Y5Al3C4 (P4/mbm), (100)-oriented surface, Y termination above Al | r²SCAN | outward relaxation of surface Y atoms relative to the slab center -0.17 angstrom
orthorhombic silicon diselenide, (010)-oriented surface, Se termination above Si | r2SCAN+rVV10 | outward relaxation of surface Se atoms relative to the slab center 0.07 angstrom
B2 HfRh, (111)-oriented surface, half a plane of Rh termination above Hf | r²SCAN | outward relaxation of surface Rh atoms relative to the slab center -0.39 angstrom
MgVO3 (Cmcm), (111)-oriented surface, O termination above O and MgV | r²SCAN | outward relaxation of surface O atoms relative to the slab center -0.03 angstrom
calcite-type scandium borate (R-3c), (10-14)-oriented surface, O termination above ScBO | r²SCAN | outward relaxation of surface O atoms relative to the slab center -0.06 angstrom
LaCuTeS (P21/c), (011) surface, ending in Te over La | r²SCAN | outward relaxation of surface Te atoms relative to the slab center 0.08 angstrom
boron subphosphide (R-3m), (0001)-oriented surface, 3 B termination above P, 3 B and 3 B | r²SCAN | outward relaxation of surface B atoms relative to the slab center -0.17 angstrom
Fe2AlGe (P4/mmm), (001)-oriented surface, half a plane of AlGe termination above 2 Fe | r²SCAN | outward relaxation of surface Al atoms relative to the slab center -0.19 angstrom | outward relaxation of surface Ge atoms relative to the slab center -0.03 angstrom
lanthanum bismuthide (Fm-3m), (110)-oriented surface, half a plane of LaBi termination above LaBi | r2SCAN+rVV10 | outward relaxation of surface La atoms relative to the slab center -0.24 angstrom | outward relaxation of surface Bi atoms relative to the slab center -0.03 angstrom
phenakite-type FLiBe, (11-20)-oriented surface, half a plane of F termination above 2 F and Li2Be | r²SCAN | outward relaxation of surface F atoms relative to the slab center -0.56 angstrom
Ca3PtSi3 (C2/m), (010)-oriented surface, Ca3PtSi3 termination above Ca3PtSi3 | r²SCAN | outward relaxation of surface Ca atoms relative to the slab center 0.08 angstrom | outward relaxation of surface Pt atoms relative to the slab center -0.32 angstrom
antiperovskite Mn3AgN, (110)-oriented surface, half a plane of MnAgN termination above 2 Mn | r²SCAN | outward relaxation of surface Mn atoms relative to the slab center 0.07 angstrom | outward relaxation of surface N atoms relative to the slab center -0.06 angstrom | outward relaxation of surface Ag atoms relative to the slab center -0.14 angstrom
Sc2Ni2In (P4/mbm), (201)-oriented surface, Ni termination above Sc | r²SCAN | outward relaxation of surface Ni atoms relative to the slab center -0.30 angstrom
YRh4Si2 (Pnma), (101) surface, ending in Si over Rh | r²SCAN | outward relaxation of surface Si atoms relative to the slab center -0.32 angstrom
Sr3BiN (Pm-3m), (110)-oriented surface, half a plane of Sr termination above SrBiN | r2SCAN+rVV10 (remark: The ionisation energy lies outside the usual range, so it may be wrong) | outward relaxation of surface Sr atoms relative to the slab center -0.44 angstrom
L21 ScCu2Ga, (110)-oriented surface, ScCu2Ga termination above ScCu2Ga | r²SCAN | outward relaxation of surface Sc atoms relative to the slab center 0.17 angstrom | outward relaxation of surface Cu atoms relative to the slab center -0.06 angstrom | outward relaxation of surface Ga atoms relative to the slab center -0.10 angstrom